Computed values

the reaction CCCHO* → CHCC* + O* on Ir(100) by optB88-vdW//rev-vdW-DF2 (remark: the same calculation in rev-vdW-DF2 missed its lab check) -> activation barrier from the adsorbed reactant 0.83 eV
amorphous HfO2 with 6.7 OH per nm², C atom (in C7H11HfN; bonded to H, 2 C and Hf; one of 5 alike) of the adsorbed product of the step O-H* + O-Hf(C5H5)(NMe2)2* → (O)2Hf(C5H5)(NMe2)* + HNMe2 (earlier: HfCp(NMe2)3 binds at O-H and loses NMe2 as HNMe2), coverage 0.84 per nm² by r2SCAN on r2SCAN+rVV10 geometries (remark: one small patch, and a learned potential made the glass; the product may have lower forms) -> Bader charge of C (ground state) -0.24 e, Bader charge of C (with the core hole, counting its charge) -1.28 e, adsorbate's gain of Bader electrons with the core hole (which overstates the charge transfer) 0.20, range of the initial-state C 1s shifts over the like atoms (highest less lowest) 0.12 eV
intermediate of the ligand exchange MoF5 + Al(N(CH3)2)3 → Mo(N(CH3)2)F4 + Al(N(CH3)2)2F in the gas phase, doublet (S = 1/2), with the breaking bond not yet broken and the forming bond already formed by ωB97M-V//ωB97X-D3(BJ) (remark: not checked against measurements) -> enthalpy at 298 K relative to the separated reactants -215.9 kJ/mol
the reaction Si2Cl6* → 2 SiCl3* on Co/Si-terminated CoSi(100) precovered with 3.4 CO per nm², 1.17 nm² cell by r2SCAN+rVV10//rev-vdW-DF2 (remark: the same calculation in rev-vdW-DF2 missed its lab check on clean surfaces' barriers; any barrier to entering the layer is left out; only an estimate, as no saddle converged; the slab's lower magnetic state isn't used) -> energy of the transition state relative to the gas-phase reactant -0.25 eV
HCHO* on Al/Cu-terminated θ-CuAl2(101) by detailed balance with unit sticking on r2SCAN+rVV10//rev-vdW-DF2 (remark: the same calculation in rev-vdW-DF2 missed its lab check on binding energies) -> log10 of the desorption rate constant in s⁻¹ (200 °C) -1.1, log10 of the desorption rate constant in s⁻¹ (300 °C) 2.1, log10 of the desorption rate constant in s⁻¹ (400 °C) 4.3
TiBr4 adsorbed on Si-terminated C54-TiSi2(111) precovered with 3.7 N(CH3)2 per nm², 1.36 nm² cell by RPBE//rev-vdW-DF2 (remark: the same calculation in rev-vdW-DF2 missed its lab check on clean surfaces; an adsorbed state may be short-lived) -> adsorption energy (negative if bound) 0.01 eV
Sr-doped polar orthorhombic (Pca2_1) ZrO2 with Sr on 3.12% of cation sites, compensating vacancies on 1.56% and uncompensated vacancies on 3.12% of the O sites, stress-free, one Zr31SrO61 SQS, monodomain, 1 = long axis, 3 = polarization direction with fluorite as the nonpolar reference by hybrid DFT (HSE06) (remark: not checked against measurements) -> elastic constant C11 325 GPa, elastic constant C22 368 GPa, elastic constant C33 366 GPa, elastic constant C23 124 GPa, elastic constant C13 101 GPa, elastic constant C12 128 GPa
interstitial H near the interface of SiO2 on the polar faces of Al0.25Ga0.75N, 2.4 Å into the amorphous SiO2 from interface 1, the metal face, (0001), of Al0.25Ga0.75N against SiO2, bonded to 1 O at charge +1, bonded to 1 Al + 1 Si at charge -1, Fermi level at the VBM of Al0.25Ga0.75N, against H2 molecules by hybrid DFT (HSE06) (remark: one site in one model; the H stays a proton, with its electrons on the stack's own atoms; not checked against measurements) -> formation energy (charge 0) 1.20 eV
Ir(CO)2 adsorbed on Si-terminated IrSi(011) (axes b < a < c) precovered with 15.3 Si per nm², 1.57 nm² cell by rev-vdW-DF2 (remark: this method missed its lab check on clean surfaces; the surface itself rearranges; the layer rearranges into a lower form than its reference; an adsorbed state may be short-lived; the layer is metastable) -> formation energy (against Ir(s), CH4(g), H2O(g) and H2(g)) 1.79 eV, change in adsorption energy from the clean surface (positive if weaker) -0.41 eV
wurtzite GaN [P63mc], Sc on Ga's site next to Zn on Ga's site, charge 0, spin 1/2, about Cs symmetry, nucleus: N with 2 Ga at 1.91 Å, 1 Zn at 1.97 Å and 1 Sc at 2.06 Å, 3.25 Å from the atom with the most spin by hybrid DFT (HSE06) -> principal ¹⁴N hyperfine value (smallest in size) -1.25 MHz, principal ¹⁴N hyperfine value (middle in size) -1.27 MHz, principal ¹⁴N hyperfine value (largest in size) 12.8 MHz, core-polarization part of the isotropic ¹⁴N hyperfine coupling -4.74 MHz
ZrPbO3 [Pbam], O-site S (SO), 4f site with 2 Zr neighbours at a mean 2.05 Å by hybrid DFT (HSE06) (remark: a lower state may be missing; a further charge may be stable) -> highest stable charge 6 e
gaseous V(NtBu)H3, name: (tert-butylimido)trihydridovanadium by ωB97M-V//ωB97X-D3(BJ) -> V 3d share of the extra electron's orbital in the relaxed anion 90 %, H 1s share of the extra electron's orbital in the relaxed anion 5 %, root-mean-square radius of the extra electron's orbital in the relaxed anion 1.1 Å
a-InGaZnO (In:Ga:Zn = 3:2:1), Ga atom (bonded to 4 O; 3.77 Å from the defect) at an O vacancy holding one H (charge +1; as H on metal; the missing O was bonded to 1 In, 1 Ga and 1 Zn; nearest metals Ga at 1.8 Å, Zn at 1.9 Å, In at 2.3 Å, Ga at 3.2 Å and Ga at 3.5 Å) by HSE06 on r2SCAN geometries (remark: such values missed their lab check; a learned potential made the glass) -> quadrupole coupling C_Q of ⁷¹Ga -19.0 MHz
gas-phase protolysis Cu(dmap)2 + H2O2 → Cu(dmap)(OOH) + Hdmap, Hdmap: 1-dimethylamino-2-propanol, dmap: 1-dimethylamino-2-propoxide by ωB97X-D3(BJ) -> Cu-O distance (reacting bond in the first reactant) 1.88 Å, Cu-O Mayer bond order (reacting bond in the first reactant) 1.17, Hirshfeld charge on the Cu in the first reactant 0.57 e, H-O distance (reacting bond in the second reactant) 0.97 Å, H-O Mayer bond order (reacting bond in the second reactant) 0.98
Mo3Si [Pm-3n], In dissolved, element-rich limits at μi = μi(pure element) or where a vacancy formation energy reaches zero, other compounds neglected by PBEsol on r2SCAN geometries (remark: the same calculation in r2SCAN missed its lab check; this route is in doubt) -> equilibrium activation energy of diffusion by Mo vacancies, from its most stable site (Mo-rich) 6.65 eV, equilibrium activation energy of diffusion by Mo vacancies, from its most stable site (Si-rich) 4.18 eV
cubic diamond (C), Sn–Mg defect pair (SnC–MgC), charge -1, spin 1/2, about C1 symmetry, nucleus: C with 3 C at 1.49 to 1.53 Å and 1 Mg at 2.00 Å, 2.14 Å from the atom with the most spin by r2SCAN on HSE06 geometries (remark: in a test radical the isotropic part was over 25% off the all-electron value) -> isotropic ¹³C hyperfine coupling a 179 MHz, axial ¹³C hyperfine coupling b (A∥ = a + 2b) 35.4 MHz